First-principles data

rhombohedral Zn2Pb2SSe3 (#160), using the Pb2Cd2SSe3 cell parameters by HSE06 => calculated band gap 1.39 eV
monoclinic Zr6CN5 (#12) by vdW-DF2 => volume 13.1 Å³ per atom
rhombohedral MoNb (#166) by PET-OMAD-S (machine-learned potential) => volume 16.8 Å³ per atom
K2AgAuSe2 (C2/m) by HSE06 (remark: doubtful: the result may have an error that comes from the set-up or the analysis) => mean electron mass 0.60 electron masses
Mo2Ni (I4/mcm) by LDA => density of states within about 0.2 eV of the Fermi level 1.070 states/eV per atom
trigonal Al3ScS4F4 (#156), using the Al3GaS4F4 cell parameters by r2SCAN+D3(BJ) (remark: doubtful) => hole mass (harmonic mean over directions) 2.791 m_e
tetragonal Ag2MgSiTe4 (#121) by PBEsol => volume 30.4 Å³ per atom
monoclinic Ag10AuPt (#8), -0.8% [010] uniaxial strain by r²SCAN => density of states within about 0.4 eV of the Fermi level 0.273 states/eV per atom, energy relative to the unstrained cell 0.518 meV/atom, uniaxial stress, positive in tension -1.189 GPa
TaS2 (R-3m), -3% uniaxial strain along [11-20], other dimensions held by HSE03 => calculated band gap 0.00 eV
trigonal Al5InSbAs5 (#156) by HSE06 => calculated smallest direct gap 1.345 eV, median energy of the optical transitions 5.025 eV
orthorhombic MoTa2O8 (#35), at a pressure of 15 GPa by optB88-vdW => volume 13.0 Å³ per atom
9R perovskite barium metasilicate, biaxially strained by -0.75% in the (0001) plane by HSE06 => strain normal to the (0001) plane 0.151 %